TaW3S5Se3 (P3m1), Mo substituting for W (site 1 of 3), 1 in 9 by GFN1-xTB (tight binding) → DOS near EF (about ±0.4 eV) 0.297 states/eV per atom